Calculated properties

compound, symmetry, theory, result
Rb2SrGeCl6, P2_1/c, r²SCAN+rVV10, b-axis electron effective mass 0.70 m0; electron effective mass me* at 7° from a 1.1 m0; electron effective mass at 7° from c* 2.7 m0
ZrFe4Ir, F-43m, r²SCAN, main component Vzz of the EFG tensor at Zr 0.00 ×10²¹ V/m²; main component Vzz of the EFG tensor at Fe -6.18 ×10²¹ V/m²; EFG asymmetry parameter η at the Fe site 0.00; main component Vzz of the EFG tensor at Ir 0.00 ×10²¹ V/m²
La2Rh5SnB2, P4/mbm, r²SCAN, ε2 at 0.5 eV excluding the intraband (Drude) term 44; ε2 at 0.75 eV excluding the intraband (Drude) term 20; ε2 at 1 eV excluding the intraband (Drude) term 15; ε2 at 1.25 eV excluding the intraband (Drude) term 13; ε2 at 1.5 eV excluding the intraband (Drude) term 13; ε2 at 2 eV excluding the intraband (Drude) term 15
Ba2AlSn2, Ibam, r²SCAN, ratio of absorption cross-section to particle volume for a small sphere suspended in water at wavelengths of 400 to 700 nm 14 μm²/μm³; ratio of absorption cross-section to particle volume for a small sphere suspended in water at wavelengths of 700 to 1350 nm 7.3 μm²/μm³
YMg14Nb, Amm2, r²SCAN, Y 4d contribution to N(EF) in states per eV per Y atom 1.27; Nb 4d contribution to N(EF) in states per eV per Nb atom 1.03
V2WAl, P4/mmm, r²SCAN, CIELAB lightness 82; a* -1; b* (CIELAB color) 5; C* 5
olivine LiNiPO4, -, r²SCAN+U, mean Bader charge on lithium atoms 0.91 e; mean Bader charge on nickel atoms 1.41 e; mean Bader charge on phosphorus atoms 3.85 e; mean Bader charge on oxygen atoms -1.54 e
YbReSi2O7, C2, HSE, calculated bandgap 0.84 eV